Formula & Symmetry & System & Method & Remark & Density of states within about 0.2 eV of the Fermi level [states/eV per atom] & Spin polarisation near the Fermi level [%] & Largest spin moment on one atom [μB] \\
\hline
Bi2CuRuO6 & R3, No. 146 & pressure: 6 GPa & optPBE-vdW & not the ground state & 0.405 & 0.87 & 1.428 \\